Simulation summary

Task: estimate the PBEsol result for MgGeP2O8 (C2/m).
Answer: Voigt–Reuss–Hill shear modulus 71.37 GPa, modulus of elasticity (Hill average) 170.5 GPa, Poisson's ratio (Hill) 0.194, polycrystalline longitudinal elastic wave velocity v_l 7.074 km/s and speed of sound (shear waves, polycrystal) 4.358 km/s

Task: estimate the PET-MAD-S 1.6 (machine-learned potential) result for Cs2Rb2Au2AsP (Pm).
Answer: Voigt–Reuss–Hill shear modulus 8.60 GPa, modulus of elasticity (Hill average) 22.51 GPa, largest normal-mode wavenumber at the simulation cell's Brillouin-zone center 284.0 cm⁻¹, mixing enthalpy with respect to Ama2 CsRbAuP and Ama2 CsRbAuAs -0.432 meV/atom, Poisson's ratio (Hill) 0.308 and polycrystalline longitudinal elastic wave velocity v_l 2.341 km/s

Task: estimate the MACE-MPA-0 (machine-learned potential) result for V2TiMoSi4 (Pm).
Answer: Voigt–Reuss–Hill shear modulus 82.45 GPa, modulus of elasticity (Hill average) 208.3 GPa, Poisson's ratio (Hill) 0.263, polycrystalline longitudinal elastic wave velocity v_l 6.855 km/s, speed of sound (shear waves, polycrystal) 3.888 km/s and Debye temperature from elastic constants 538.9 K

Q: What does PET-OMat-S (machine-learned potential) give for Ta2V2WMn (P4mm)?
A: The Voigt–Reuss–Hill shear modulus is 66.09 GPa, the modulus of elasticity (Hill average) is 179.4 GPa, the single-crystal elastic constant C11 is 332.3 GPa, the single-crystal elastic constant C12 is 150.1 GPa, the single-crystal elastic constant C13 is 154.6 GPa and the single-crystal elastic constant C33 is 307.3 GPa.

Task: estimate the PET-MAD-S 1.6 (machine-learned potential) result for LaScCuSi2 (I-4m2).
Answer: Voigt–Reuss–Hill shear modulus 44.06 GPa, modulus of elasticity (Hill average) 111.3 GPa, single-crystal elastic constant C11 136.6 GPa, single-crystal elastic constant C12 63.17 GPa, single-crystal elastic constant C13 46.95 GPa and single-crystal elastic constant C33 122.5 GPa

Q: What does PBEsol give for Sr4NiPtCu2P4 (Imm2)?
A: The Voigt–Reuss–Hill shear modulus is 47.14 GPa, the modulus of elasticity (Hill average) is 118.9 GPa, the largest normal-mode wavenumber at the simulation cell's Brillouin-zone center is 336.8 cm⁻¹, the mixing enthalpy with respect to P-6m2 Sr2NiCuP2 and P-6m2 Sr2PtCuP2 is -6.015 meV/atom, the Poisson's ratio (Hill) is 0.261 and the polycrystalline longitudinal elastic wave velocity v_l is 4.987 km/s.

Task: estimate the PET-OMat-S (machine-learned potential) result for VPd7 (Fm-3m).
Answer: Voigt–Reuss–Hill shear modulus 67.55 GPa, modulus of elasticity (Hill average) 181.2 GPa, single-crystal elastic constant C11 241.3 GPa, single-crystal elastic constant C12 165.3 GPa, single-crystal elastic constant C44 99.23 GPa and Poisson's ratio (Hill) 0.342

Task: estimate the PBEsol result for MgHgSn2As2P2 (C2).
Answer: Voigt–Reuss–Hill shear modulus 24.86 GPa, modulus of elasticity (Hill average) 65.14 GPa, largest normal-mode wavenumber at the simulation cell's Brillouin-zone center 345.2 cm⁻¹, mixing enthalpy with respect to I-4 MgHgSn2As4 and I-4 MgHgSn2P4 2.723 meV/atom, Poisson's ratio (Hill) 0.310 and polycrystalline longitudinal elastic wave velocity v_l 4.117 km/s

Q: What does SevenNet-0 (machine-learned potential) give for Ca4LaY3Zn4 (Cm)?
A: The Voigt–Reuss–Hill shear modulus is 13.59 GPa, the modulus of elasticity (Hill average) is 36.34 GPa, the largest normal-mode wavenumber at the simulation cell's Brillouin-zone center is 154.0 cm⁻¹, the mixing enthalpy with respect to I4mm CaLaZn and I4mm CaYZn is 3.170 meV/atom, the Poisson's ratio (Hill) is 0.337 and the polycrystalline longitudinal elastic wave velocity v_l is 3.720 km/s.

Task: estimate the PET-OMat-S (machine-learned potential) result for TiRhPtAl (I-4m2).
Answer: Voigt–Reuss–Hill shear modulus 67.96 GPa, modulus of elasticity (Hill average) 181.8 GPa, single-crystal elastic constant C11 232.8 GPa, single-crystal elastic constant C12 179.3 GPa, single-crystal elastic constant C13 142.8 GPa and single-crystal elastic constant C33 287.8 GPa

Q: What does HSE06+D3(BJ) give for HfVBr6 (P-31m)?
A: The Voigt–Reuss–Hill shear modulus is 9.06 GPa, the modulus of elasticity (Hill average) is 22.87 GPa, the single-crystal elastic constant C11 is 27.71 GPa, the single-crystal elastic constant C12 is 6.56 GPa, the single-crystal elastic constant C13 is 3.88 GPa and the single-crystal elastic constant C33 is 69.52 GPa.

Q: What does rigid-ion Morse (force field) give for Mg4SnSiO8 (F-43m)?
A: The Voigt–Reuss–Hill shear modulus is 57.55 GPa, the modulus of elasticity (Hill average) is 153.0 GPa, the largest normal-mode wavenumber at the simulation cell's Brillouin-zone center is 893.9 cm⁻¹, the Poisson's ratio (Hill) is 0.329, the polycrystalline longitudinal elastic wave velocity v_l is 7.429 km/s and the speed of sound (shear waves, polycrystal) is 3.748 km/s.

Task: estimate the PBEsol result for CoPt7 (Fm-3m).
Answer: Voigt–Reuss–Hill shear modulus 89.50 GPa, modulus of elasticity (Hill average) 242.4 GPa, single-crystal elastic constant C11 367.8 GPa, single-crystal elastic constant C12 231.4 GPa, single-crystal elastic constant C44 107.4 GPa and maximum site-projected spin moment 2.108 μ_B

Q: What does SevenNet-l3i5 (machine-learned potential) give for ordered Mg0.5Hg0.5O (C2/c)?
A: The Voigt–Reuss–Hill shear modulus is 33.47 GPa, the modulus of elasticity (Hill average) is 89.43 GPa, the Poisson's ratio (Hill) is 0.336, the polycrystalline longitudinal elastic wave velocity v_l is 4.194 km/s, the speed of sound (shear waves, polycrystal) is 2.084 km/s and the Debye temperature from elastic constants is 290.0 K.

Q: What does PET-OMAD-S (machine-learned potential) give for Ga5AsSb4 (R3m)?
A: The Voigt–Reuss–Hill shear modulus is 27.24 GPa, the modulus of elasticity (Hill average) is 69.34 GPa, the single-crystal elastic constant C11 is 92.10 GPa, the single-crystal elastic constant C12 is 32.63 GPa, the single-crystal elastic constant C13 is 26.92 GPa and the single-crystal elastic constant C33 is 100.6 GPa.

Task: estimate the PET-OMat-S (machine-learned potential) result for ScYS3 (R3c).
Answer: Voigt–Reuss–Hill shear modulus 28.83 GPa, modulus of elasticity (Hill average) 76.42 GPa, single-crystal elastic constant C11 112.9 GPa, single-crystal elastic constant C12 64.34 GPa, single-crystal elastic constant C13 51.84 GPa and single-crystal elastic constant C33 99.31 GPa